DFT results

| crystal | space group | method | α_s (opaque sample) [%] | fraction of daylight transmitted by a 10-nm-thick film [%] | spectral width of the indefinite-permittivity range [eV] | average interband contribution to Im(ε) in the 800–2500 nm range |
|---|---|---|---|---|---|---|
| Ca2BaGe2 | #11 | r2SCAN | 57 | 24 | 0.22 | 4.1 |
| Mn2AsO6 | #136 | r²SCAN+U | 72 | 73 | 0.00 | 8.8 |